DFT results

According to HSE06 hybrid DFT, Ca on Hf's site next to interstitial Cu in monoclinic HfO2 in P21/c (charge 0, spin 1/2, about C1 symmetry, nucleus: Cu with 4 O at 1.90 to 1.94 Å, 1 Ca at 2.52 Å and 1 Hf at 2.58 Å, part of the defect and with the most spin) (remark: transition-metal guests' couplings missed their lab check; the orbital term is left out, and may be large) has an anisotropic part (A∥ − A_iso)/2 of the ⁶³Cu hyperfine interaction of -262 MHz.
At the HSE06 hybrid DFT level, Cu on Zn's site next to Mg on Zn's site in wurtzite ZnO in P63mc (charge +1, spin 1, about C1 symmetry, nucleus: Cu with 4 O at 1.89 to 1.90 Å, part of the defect and with the most spin) (remark: transition-metal guests' couplings missed their lab check; the orbital term is left out, and may be large) shows an anisotropic part (A∥ − A_iso)/2 of the ⁶³Cu hyperfine interaction of 41.8 MHz.